DFT results

- amorphous InGaZnO4 cooled from the melt at 270 K/ps, O atom (bonded to 1 In, 1 Ga and 1 Zn at 1.83 to 2.11 Å), undefected host, quenched structure no. 1: r2SCAN (remark: such values missed their lab check; a learned potential made the glass) ¹⁷O C_Q 5.11 MHz, asymmetry parameter η of the electric field gradient tensor 0.61